At the r²SCAN on r²SCAN+rVV10 geometries level, one NH3 molecule in normal-density amorphous SiO2 generated by bond switching (energetically preferred site in one glass model, centered 2.36 Å from the nearest atom of the unperturbed network, closest approach N–Si at 2.00 Å) (remark: not checked against measurements; the glass is a bond-switching model) shows an insertion energy (from the gas phase, negative when bound) of -0.57 eV. At the HSE06 on r²SCAN geometries level, an O atom (bonded to 2 In and 2 Zn at 1.98 to 2.52 Å) in a-InZnO (In:Zn = 1:2) (quenched structure 1, no defects) (remark: such values missed their lab check; a learned potential made the glass) shows a C_Q (e²qQ/h) of ¹⁷O of 3.11 MHz. At the one-shot HSE06 on r²SCAN+rVV10 orbitals and geometries level, an unsupported 6-cation-layer Hf0.5Zr0.5O2 (001) slab cleaved from the tetragonal P42/nmc phase (indexed on a 3.6 × 3.6 × 5.2 Å cell, Hf and Zr in alternate planes, with 1 × (3 O replaced by 2 N) on each face per 26 Å² cell) (remark: not checked against measurements) shows a bulk energy of the parent phase with respect to monoclinic P21/c bulk of 125.5 meV per cation. According to r²SCAN+rVV10//rev-vdW-DF2, the reaction SiCl2F2* → SiCl2F* + F* on Si-terminated MnP-type RhSi(011) (axes b < a < c) (remark: not checked against measurements) has a reaction energy at infinite separation of the adsorbed species of -1.15 eV. According to PBEsol + non-self-consistent spin-orbit coupling on rescaled r²SCAN geometries, a free-standing 0.48 nm diameter [100] nanowire of Mo3Si (Pm-3n, #223) (6 atoms per unit cell, composition Mo4Si2, T = 300 K, transport along the wire axis) (remark: not checked against measurements) has a ballistic conductance for a Fermi level shift of -0.2 eV of 3.10 G₀, a ballistic conductance for a Fermi level shift of -0.1 eV of 0.643 G₀, a ballistic conductance for a Fermi level shift of +0.1 eV of 0.699 G₀ and a ballistic conductance for a Fermi level shift of +0.2 eV of 2.46 G₀. According to rev-vdW-DF2, RuO(EtCp) adsorbed on Ru(10-11) has a shortest bond from adsorbate Ru to surface Ru of 2.61 angstrom, a closest O(ads)–Ru(surf) contact of 2.04 angstrom, a longest C–C bond in the adsorbed species of 1.53 angstrom, a longest Ru–C bond in the adsorbed species of 2.28 angstrom and a d_Ru–O of the adsorbed species of 2.06 angstrom. According to rev-vdW-DF2//r²SCAN+rVV10, the reaction BH3(g) → BH2* + H* (dissociative adsorption) at the two atoms of one dimer (bare Si and bare Si) on clean Si(001)-2×1, with one Ge atom just under the site (2.36 nm² cell) (remark: not checked against measurements) has an E_ads of the unreacted molecule (negative = bound) of -1.94 eV and a reaction energy from separated reactants to product of -1.92 eV. According to LAK + Landauer transport, the bcc Mo(110) / I4/mmm Pt2Si(112) junction (bottom-to-top order, 6:2 surface-cell match, maximum strain 2.9%, 16° twist between close-packed rows of successive crystals) (remark: the same calculation in r2SCAN missed its lab check on sharp joins of pure metals; an idealized interface) has a Sharvin-corrected specific resistance of 2.09 fΩ m², a mean probability of electron backscattering into the lower Mo for incidence from that side of 70.9 %, a R̄ (incident from the upper Pt2Si) of 59.4 % and a ballistic Landauer conductance per unit area of 0.3121 ×10¹⁵ S/m². At the LC-ωPBE-D3(BJ)/SMD//B3LYP-D4 level, the aqueous oxidation of the Si-H bond of Si(NH2)3-H (a cluster model of hydrogen-rich nitride or polysilazane) by peracetic acid (3 additional explicit water molecules, 1 M etchant, stepwise oxidation) (remark: this method missed its lab check) shows a Gibbs energy change ΔG for forming the prereaction complex from the separated reactants at 25 °C of 10.6 kJ mol⁻¹, a relative Gibbs energy of the intermediate adduct (25 °C, separated reactants taken as zero) of -23.4 kJ mol⁻¹, a free energy of the second transition state (formation of the H-O bond with cleavage of the Si-H and O-O bonds) with respect to the isolated reactants at 25 °C of 46.0 kJ mol⁻¹ and a Gibbs free energy of the product complex relative to the separated reactants at 25 °C of -532.9 kJ mol⁻¹. At the ωB97M-V//ωB97X-D3(BJ) level, the gas-phase dissociation C5F10O⁺ → (CF3)2CFC(O)CF2 + F⁺ (parent molecule: perfluoro(3-methyl-2-butanone)) (remark: not checked against measurements) shows a dissociation energy at 0 K of 11.03 eV. At the scalar-relativistic r²SCAN level, a free pair of neutral boron and bromine atoms (lowest-lying state found, unrestricted orbitals) shows a difference between the numbers of majority- and minority-spin electrons at 0.125 Å of 2, a difference between the numbers of majority- and minority-spin electrons at 0.15 Å of 2, a difference between the numbers of majority- and minority-spin electrons at 0.2 Å of 2, a difference between the numbers of majority- and minority-spin electrons at 0.25 Å of 2, a difference between the numbers of majority- and minority-spin electrons at 0.3 Å of 2 and a difference between the numbers of majority- and minority-spin electrons at 0.35 Å of 2. At the RPBE ΔSCF on r²SCAN+rVV10 geometries level, an N atom (in N2; bonded to N, and to 3 W of the surface; one of 2 alike) of reacted N2O (split into N2 (on W) and O (on W)) on clean (110) surface of tungsten (adsorbate coverage of 0.88 per nm²) (remark: not checked against measurements; other products may be lower) shows a N 1s core-level shift vs. N-bonded N in gaseous N2O (adsorbate-free surface work function added to the binding energy) of -5.10 eV. At the transition-state theory on r²SCAN+rVV10 level, a lone molybdenum adatom at a close-packed step on Mo(110) whose edge has silicon in every second site (remark: this method missed its lab check on barriers; the adatom is metastable, as it's lower once it enters or rearranges the surface; the slab's magnetism may be an artefact; the added element's arrangement is assumed) shows a per-path rate constant for interlayer hopping down the step at 25 °C of 2.8e-15 s⁻¹, a per-path rate constant for interlayer hopping down the step at 100 °C of 8e-10 s⁻¹, a per-path rate constant for interlayer hopping down the step at 250 °C of 0.0014 s⁻¹ and a per-path rate constant for interlayer hopping down the step at 400 °C of 3.8 s⁻¹. According to r²SCAN+rVV10, SiH3 adsorbed on Si(100)-(2×1), with one OH and one H on each dimer, and every OH on the same side of the row (coverage 0.85 per nm², reacted: SiOH4 (with OH from the surface, unbound)) (remark: not checked against measurements; other products may be lower) has a reactive adsorption energy from the gas (negative if exothermic) of -1.04 eV. At the DFT (LDA) level, Mg-doped wurtzite ZnO with Mg on 25% of cation sites (σ = 0, Zn36Mg12O48 SQS (one configuration), homogeneous P reversal, wurtzite → h-BN-like → inverted wurtzite) shows a Ps along c (ΔP/2) of 85.9 μC/cm². According to PBE0-D3(BJ)//ωB97X-D3(BJ), Cl atom elimination from CFClI upon gas-phase electron capture to leave the CFI⁻ anion (remark: not checked against measurements) has a 0 K thermochemical threshold energy of 1.27 eV.